We ran PET-OMat-S (machine-learned potential) on Ba6Mo2N6O (space group R-3) and found that its V/N is 23.0 Å^3/atom.